Computed values

Tl3Co4F13 (space group I4/mmm) by DFT (r2SCAN) => formation energy from the elements -2.1 eV atom⁻¹
BaU2Te6 (space group Immm) by DFT-PBE => formation energy from the elements -0.8 eV atom⁻¹
UPtAs (space group P63mc) by DFT (r2SCAN) => formation energy from the elements -1.0 eV atom⁻¹
HfTi2O2 (space group Cmmm) by DFT (r2SCAN) => formation energy from the elements -2.3 eV atom⁻¹
CsNbN2 (space group I-42d) by r2SCAN+rVV10 => formation energy from the elements -1.1 eV atom⁻¹
CsAuHg (space group Cmcm) by r2SCAN+rVV10 => formation energy from the elements -0.2 eV atom⁻¹
CuBS2 (space group P-4m2) by DFT-PBE => formation energy from the elements -0.3 eV atom⁻¹
RbCu3O2 (space group P-3m1) by DFT-PBE => formation energy from the elements -0.7 eV atom⁻¹
Y2Ni2In (space group Cmmm) by DFT-PBE => formation energy from the elements -0.5 eV atom⁻¹
YbHf2O4S (space group Cmcm) by DFT (r2SCAN) => formation energy from the elements -3.4 eV atom⁻¹
Cs2LiYP2 (space group P-4m2) by DFT (r2SCAN) => formation energy from the elements -0.9 eV atom⁻¹
(PCl3)(POCl3) (space group P-1) by r2SCAN+D4 => formation energy from the elements -1.1 eV atom⁻¹